Task: estimate the DFT-r2SCAN result for Cu1 Ga1 La2 Si1 in C2/m, no. 12.
Answer: maximum atomic magnetic moment μ_max 0.12 Bohr magnetons, magnetic polarization J 0.04 T and magnitude of the spin polarization at the Fermi level 20 %